Simulation summary

Compound; Space group; System; Functional; Result
distrontium copper trioxide; Immm; (001)-oriented surface, 12.5 Å film; DFT-PBEsol; "mean nearest-neighbour distance 2.121 Å; film thickness (nucleus to nucleus) 10.10 Å; shortest interatomic distance 1.920 Å"
HfSbCl; P3m1; nanosheet, 1 layer; PBE+D3(BJ); "mean nearest-neighbour distance 2.742 Å; separation of the outermost nuclei along the surface normal 4.175 Å; lattice parameter a 3.257 Å"
ordered NiGe₀.₅Si₀.₅; Pmn2₁; (100)-oriented surface, 8.4 Å film; DFT-PBEsol; "mean nearest-neighbour distance 2.273 Å; film thickness (nucleus to nucleus) 6.809 Å; shortest interatomic distance 2.225 Å"
B2 PtAl; Pm-3m; (110) surface, 15.3 Å film; DFT-PBE; "mean nearest-neighbour distance 2.625 Å; film thickness (nucleus to nucleus) 13.19 Å; shortest interatomic distance 2.545 Å"
Al₂CuAu; P2₁/m; (001)-oriented surface, 12.6 Å film; DFT-PBEsol; "mean nearest-neighbour distance 2.487 Å; film thickness (nucleus to nucleus) 11.73 Å; shortest interatomic distance 2.404 Å"
ordered Ge₀.₅Sn₀.₅S₀.₅Se₀.₅; R3m; (11-20)-oriented surface, 4.0 Å film; DFT-PBEsol; "mean nearest-neighbour distance 2.514 Å; film thickness (nucleus to nucleus) 2.110 Å; shortest interatomic distance 2.423 Å"
Th2S3-type titanium sesquioxide; Pnma; (001)-oriented surface, 4.1 Å film; DFT-PBE; "mean nearest-neighbour distance 1.901 Å; film thickness (nucleus to nucleus) 3.123 Å; shortest interatomic distance 1.800 Å"
ZnSnO3; C2/m; (001) surface, 18.0 Å film; DFT-PBE; "mean nearest-neighbour distance 1.979 Å; film thickness (nucleus to nucleus) 16.71 Å; shortest interatomic distance 1.894 Å"
carborundum; P6₃/mmc; (10-10)-oriented surface, 5.0 Å film; DFT-PBEsol; "mean nearest-neighbour distance 1.966 Å; film thickness (nucleus to nucleus) 3.860 Å; shortest interatomic distance 1.953 Å"
Al₂PtCo; P4/mmm; (110)-oriented surface, 6.4 Å film; DFT-PBE; "mean nearest-neighbour distance 2.512 Å; film thickness (nucleus to nucleus) 4.382 Å; shortest interatomic distance 2.409 Å"
tetragonal lithium metaborate; -; (110)-oriented surface, 7.4 Å film; DFT-PBE; "mean nearest-neighbour distance 1.554 Å; film thickness (nucleus to nucleus) 6.508 Å; shortest interatomic distance 1.324 Å"
SnPbSeTe; R3m; (11-20)-oriented surface, 4.4 Å film; DFT-PBEsol; "mean nearest-neighbour distance 2.805 Å; film thickness (nucleus to nucleus) 2.190 Å; shortest interatomic distance 2.726 Å"
hexagonal molybdenum monophosphide; -; (11-20)-oriented surface, 8.0 Å film; DFT (LDA); "mean nearest-neighbour distance 2.385 Å; film thickness (nucleus to nucleus) 6.585 Å; shortest interatomic distance 2.356 Å"
Nb₅Te₄; I4/m; (001)-oriented surface, 3.6 Å film; DFT-PBEsol; "mean nearest-neighbour distance 2.699 Å; film thickness (nucleus to nucleus) 2.979 Å; shortest interatomic distance 2.658 Å"
ordered Cd₀.₅Hg₀.₅Se; P3m1; (11-20)-oriented surface, 6.5 Å film; DFT-PBEsol; "mean nearest-neighbour distance 2.592 Å; film thickness (nucleus to nucleus) 4.681 Å; shortest interatomic distance 2.561 Å"
B₂AlP₂As; P3m1; (11-20)-oriented surface, 5.2 Å film; DFT-PBE; "mean nearest-neighbour distance 2.019 Å; film thickness (nucleus to nucleus) 4.334 Å; shortest interatomic distance 1.913 Å"
Hf2TiC3; I4/mmm; (110) surface, 11.3 Å film; DFT-r2SCAN; "mean nearest-neighbour distance 2.202 Å; film thickness (nucleus to nucleus) 9.155 Å; shortest interatomic distance 2.086 Å"
CoNiSi4; R-3m; (11-20) surface, 7.5 Å film; DFT-PBEsol; "mean nearest-neighbour distance 2.300 Å; film thickness (nucleus to nucleus) 5.765 Å; shortest interatomic distance 2.273 Å"
RuMo; P-6m2; (11-20)-oriented surface, 9.6 Å film; DFT-PBEsol; "mean nearest-neighbour distance 2.583 Å; film thickness (nucleus to nucleus) 7.956 Å; shortest interatomic distance 2.537 Å"
Al₄CuRh; I422; (100)-oriented surface, 9.1 Å film; DFT-PBE; "mean nearest-neighbour distance 2.495 Å; film thickness (nucleus to nucleus) 7.719 Å; shortest interatomic distance 2.453 Å"
AgBa₂Sb; Fm-3m; (110)-oriented surface, 5.8 Å film; DFT-PBEsol; "mean nearest-neighbour distance 3.354 Å; film thickness (nucleus to nucleus) 2.920 Å; shortest interatomic distance 3.320 Å"
ordered ZrSeTe₀.₇₅S₀.₂₅; -; nanosheet; DFT-PBEsol; "mean nearest-neighbour distance 2.674 Å; separation of the outermost nuclei along the surface normal 3.443 Å; lattice parameter a 7.541 Å; average bond length from Te to its 3 closest atoms 2.903 Å; average bond length from S to its 3 closest atoms 2.537 Å"
NiFeB₂; Amm2; (010)-oriented surface, 5.8 Å film; DFT-PBE; "mean nearest-neighbour distance 1.917 Å; film thickness (nucleus to nucleus) 4.268 Å; shortest interatomic distance 1.731 Å"
MoSSe; Cm; nanosheet, 2 layers; r2SCAN+D3(BJ); "mean nearest-neighbour distance 2.440 Å; separation of the outermost nuclei along the surface normal 9.802 Å; mean interlayer distance 6.383 Å"